DFT results

| crystal | space group | functional | result |
|---|---|---|---|
| tetragonal BaSn₂Sb₂ | I4/mmm | r²SCAN+rVV10 | mean Bader effective charge QB of Ba 1.32 e; mean Bader effective charge QB of Sn 0.06 e; mean Bader effective charge QB of Sb -0.72 e |
| Sr2NiRuZn6 | R-3m | r2SCAN | mean Bader effective charge QB of Sr 1.41 e; mean Bader effective charge QB of Ni -0.69 e; mean Bader effective charge QB of Ru -1.06 e; mean Bader effective charge QB of Zn -0.18 e |
| orthorhombic Cr₂CoB₂ | Cmmm | r2SCAN | mean Bader effective charge QB of Cr 0.88 e; mean Bader effective charge QB of Co -0.24 e; mean Bader effective charge QB of B -0.76 e |
| monoclinic Pd₅As | C2/m | r2SCAN | mean Bader effective charge QB of Pd -0.06 e; mean Bader effective charge QB of As 0.28 e |